| Formula | Symmetry | Theory | Result | measured |
|---|---|---|---|---|
| 1T-zirconium diselenide | - | DFT (r2SCAN) | ρ 5.13 g/cm^3; energy relative to competing phases -145 meV/atom; atomization energy per atom 5.16 eV/atom | density 5.47 g/cm³, cohesive energy 5.09 eV per atom (heats of formation) |
| tetragonal strontium copper arsenide SrCu$_{6}$As$_{4}$ | #139 | optB86b-vdW | ρ 6.90 g/cm^3; energy relative to competing phases 41 meV/atom; N(E$_{F}$) 0.32 per eV per atom | - |
| Ce2AlVO6 | P21/c | r2SCAN+U | ρ 6.60 g/cm^3; energy relative to competing phases 12 meV/atom | - |
| rhombohedral molybdenum(VI) oxide (MoO$_{3}$) | #160 | DFT (r2SCAN) | ρ 4.20 g/cm^3; energy relative to competing phases 19 meV/atom; atomization energy per atom 5.59 eV/atom | MoO3 (orthorhombic, Pnma): density 4.692 g/cm³, cohesive energy 2136 kJ/mol (atomization energy at 0 K) |
| triclinic lithium molybdenum sulfide Li$_{2}$Mo$_{3}$S$_{4}$ | #2 | DFT (r2SCAN) | ρ 4.80 g/cm^3; atomization energy per atom 4.62 eV/atom | - |
| monoclinic titanium indium oxide Ti$_{6}$In$_{2}$O | #12 | DFT (r2SCAN) | ρ 6.04 g/cm^3; energy relative to competing phases -27 meV/atom; atomization energy per atom 4.81 eV/atom; N(E$_{F}$) 0.47 per eV per atom | - |
| monoclinic potassium hexafluoroyttrate (K$_{3}$YF$_{6}$) | #14 | DFT (r2SCAN) | ρ 2.88 g/cm^3; energy relative to competing phases 22 meV/atom; atomization energy per atom 4.76 eV/atom | - |
| cubic sodium hexafluoroantimonate (NaSbF$_{6}$) | #225 | DFT (r2SCAN) | ρ 2.99 g/cm^3; energy relative to competing phases 7 meV/atom; atomization energy per atom 3.84 eV/atom | - |
| orthorhombic scandium phosphide Sc$_{3}$P$_{2}$ | #62 | DFT (r2SCAN) | ρ 3.44 g/cm^3; energy relative to competing phases 19 meV/atom; atomization energy per atom 5.18 eV/atom; N(E$_{F}$) 0.70 per eV per atom | - |
| FeRh5Al6 | P-3m1 | DFT (r2SCAN) | ρ 7.83 g/cm^3; energy relative to competing phases 5 meV/atom; atomization energy per atom 5.46 eV/atom; N(E$_{F}$) 0.15 per eV per atom | - |
| hexagonal tin niobium selenide SnNbSe$_{2}$ | #187 | DFT (r2SCAN) | ρ 6.46 g/cm^3; energy relative to competing phases 24 meV/atom; N(E$_{F}$) 0.31 per eV per atom | - |
| monoclinic lithium lanthanum oxide LiLaO$_{2}$ | #14 | DFT (r2SCAN) | ρ 5.64 g/cm^3; energy relative to competing phases 10 meV/atom; atomization energy per atom 5.83 eV/atom | - |
| orthorhombic scandium chromite (ScCrO$_{3}$) | #62 | r2SCAN+U+rVV10 | ρ 4.87 g/cm^3 | - |
| rhombohedral PbP$_{2}$S$_{6}$ | #146 | r2SCAN+rVV10 | ρ 3.66 g/cm^3; energy relative to competing phases 138 meV/atom; atomization energy per atom 3.44 eV/atom | - |
| Na2S4O6·2H2O | C2 | DFT (r2SCAN) | ρ 2.12 g/cm^3; energy relative to competing phases 40 meV/atom; atomization energy per atom 3.85 eV/atom | - |
| orthorhombic zinc beryllium oxide ZnBeO$_{2}$ | #26 | DFT (r2SCAN) | ρ 4.87 g/cm^3; energy relative to competing phases 60 meV/atom; atomization energy per atom 4.98 eV/atom | - |
| hexagonal arsenic pentafluoride (AsF$_{5}$) | #194 | r2SCAN+rVV10 | ρ 3.43 g/cm^3; energy relative to competing phases -328 meV/atom; atomization energy per atom 3.45 eV/atom | - |
| tetragonal AgSrTeF | #129 | r2SCAN+rVV10 | ρ 6.38 g/cm^3; energy relative to competing phases -25 meV/atom; atomization energy per atom 4.30 eV/atom | - |
| monoclinic WMnYNaO$_{6}$ | #4 | r2SCAN+U | ρ 6.24 g/cm^3 | - |
| monoclinic perfluoroethane (C$_{2}$F$_{6}$) | #12 | r2SCAN+D4 | ρ 2.38 g/cm^3; energy relative to competing phases 69 meV/atom | - |
| trigonal Ba$_{3}$Si$_{6}$O$_{12}$N$_{2}$ | #147 | r2SCAN+rVV10 | ρ 4.25 g/cm^3; energy relative to competing phases -21 meV/atom; atomization energy per atom 6.44 eV/atom | - |
| monoclinic silver bismuth telluride Ag$_{3}$BiTe$_{4}$ | #12 | r2SCAN+rVV10 | ρ 7.96 g/cm^3; energy relative to competing phases 42 meV/atom; atomization energy per atom 2.85 eV/atom; N(E$_{F}$) 0.38 per eV per atom | - |
| trigonal Ca$_{2}$H$_{3}$Br | #164 | DFT (r2SCAN) | ρ 3.01 g/cm^3; energy relative to competing phases 14 meV/atom; atomization energy per atom 3.17 eV/atom | - |
| orthorhombic niobium gallium silicide Nb$_{3}$GaSi | #65 | DFT (r2SCAN) | ρ 7.67 g/cm^3; energy relative to competing phases 2 meV/atom; atomization energy per atom 5.97 eV/atom; N(E$_{F}$) 0.35 per eV per atom | - |
| Ca2NH | R-3m | DFT (r2SCAN) | ρ 2.48 g/cm^3; energy relative to competing phases -49 meV/atom; atomization energy per atom 3.77 eV/atom | - |
| orthorhombic molybdenum borocarbide (Mo$_{2}$BC) | #63 | DFT (r2SCAN) | ρ 8.63 g/cm^3; energy relative to competing phases 63 meV/atom; atomization energy per atom 6.55 eV/atom; N(E$_{F}$) 0.36 per eV per atom | density 8.74 g/cm³ (from unit cell) |
| A-site-ordered perovskite calcium copper ruthenate | - | DFT (r2SCAN) | ρ 6.75 g/cm^3; energy relative to competing phases 5 meV/atom; atomization energy per atom 4.93 eV/atom; N(E$_{F}$) 0.31 per eV per atom | - |
| orthorhombic strontium palladium oxide SrPd$_{3}$O$_{6}$ | #65 | DFT (r2SCAN) | ρ 6.89 g/cm^3; energy relative to competing phases -2 meV/atom; atomization energy per atom 4.21 eV/atom; N(E$_{F}$) 0.07 per eV per atom | - |
| rhombohedral As$_{2}$Te$_{2}$Se | #166 | DFT (r2SCAN) | ρ 5.77 g/cm^3; energy relative to competing phases 19 meV/atom; atomization energy per atom 2.59 eV/atom | - |
| trirutile VTa$_{2}$O$_{6}$ | - | r2SCAN+U | ρ 8.09 g/cm^3; energy relative to competing phases -60 meV/atom | - |
| tetragonal Lu-In compound LuIn | #123 | DFT (r2SCAN) | ρ 9.81 g/cm^3; energy relative to competing phases -23 meV/atom; atomization energy per atom 3.87 eV/atom; N(E$_{F}$) 0.44 per eV per atom | - |
| monoclinic CuC$_{6}$H$_{10}$O$_{4}$N$_{2}$·2H$_{2}$O | #4 | r2SCAN+rVV10 | ρ 1.93 g/cm^3; energy relative to competing phases 139 meV/atom; atomization energy per atom 4.37 eV/atom | - |